{"compound": "GeW₂O₈(011)", "space_group": "P2/c", "method": "r2SCAN meta-GGA", "surface energy [J/m²]": 0.33}
{"compound": "PrMnGe(001)", "space_group": "P4/nmm", "method": "r2SCAN meta-GGA", "surface energy [J/m²]": 0.86}
{"compound": "HfTa₅C₅(20-1)", "space_group": "C2/m", "method": "r2SCAN meta-GGA", "surface energy [J/m²]": 2.07}
{"compound": "cubic perovskite RbPaO₃(100)", "method": "r2SCAN+rVV10", "surface energy [J/m²]": 1.06}
{"compound": "Sr₃Rh₂Sn₇(100)", "space_group": "Cmmm", "method": "r2SCAN meta-GGA", "surface energy [J/m²]": 0.71}
{"compound": "NbAs (niobium arsenide)", "space_group": "P-6m2", "system": "(10-10) surface plane", "method": "r2SCAN meta-GGA", "surface energy [J/m²]": 2.18}
{"compound": "LiBiO2", "space_group": "Pbcm", "system": "(001) surface", "method": "r2SCAN meta-GGA", "remark": "perhaps lowered by a distortion", "surface energy [J/m²]": 0.27}
{"compound": "TiNb₂B₄(110)", "space_group": "Immm", "method": "r2SCAN meta-GGA", "surface energy [J/m²]": 3.25}
{"compound": "Ca₃NiTi₈F₄₀(011)", "space_group": "P1", "method": "DFT (PBEsol)", "remark": "may be polar", "surface energy [J/m²]": 0.19}
{"compound": "Pd5S2", "space_group": "C2/c", "system": "(20-1) surface", "method": "r2SCAN meta-GGA", "surface energy [J/m²]": 0.73}
{"compound": "AgZn₂AlSe₄(102)", "space_group": "I-4", "method": "r2SCAN meta-GGA", "surface energy [J/m²]": 0.41}
{"compound": "Bi2Se", "space_group": "P-3m1", "system": "(10-14) surface", "method": "r2SCAN+rVV10", "surface energy [J/m²]": 0.38}
{"compound": "Y2Fe3Al", "space_group": "R-3m", "system": "(10-11) surface", "method": "r2SCAN meta-GGA", "surface energy [J/m²]": 1.64}
{"compound": "YRhAg", "space_group": "Cmcm", "system": "(110) surface", "method": "r2SCAN meta-GGA", "surface energy [J/m²]": 1.32}
{"compound": "Nd₂Au₂Zn₁₅(11-20)", "space_group": "R-3m", "method": "r2SCAN meta-GGA", "surface energy [J/m²]": 1.22}
{"compound": "Fe₃B₂(201)", "space_group": "P4/mbm", "method": "r2SCAN meta-GGA", "surface energy [J/m²]": 2.51}
{"compound": "LiNd2RuO6", "space_group": "P21/c", "system": "(100) surface", "method": "r2SCAN meta-GGA", "surface energy [J/m²]": 1.17}
{"compound": "wurtzite GaAs", "space_group": "P63mc", "system": "(11-20) surface", "method": "r2SCAN meta-GGA", "surface energy [J/m²]": 0.63, "lab value": "GaAs (F-43m): surface energy 0.76 J/m² (single crystal, (110) face, double cantilever beam)"}
{"compound": "V₂FeSi(031)", "space_group": "Ama2", "method": "r2SCAN meta-GGA", "surface energy [J/m²]": 2.56}
{"compound": "YHf₄N₆(001)", "space_group": "Cmcm", "method": "r2SCAN meta-GGA", "surface energy [J/m²]": 1.97}
{"compound": "Nb₂OsB₂(212)", "space_group": "P4/mnc", "method": "DFT (PBEsol)", "surface energy [J/m²]": 3.09}
{"compound": "Fe₆SiB₂(110)", "space_group": "Immm", "method": "r2SCAN meta-GGA", "surface energy [J/m²]": 2.28}
{"compound": "Nb₅GaSn₂(101)", "space_group": "I4/mcm", "method": "r2SCAN meta-GGA", "surface energy [J/m²]": 1.88}
{"compound": "GaB₁₅As₈P₈(001)", "space_group": "C2", "method": "r2SCAN meta-GGA", "surface energy [J/m²]": 1.59}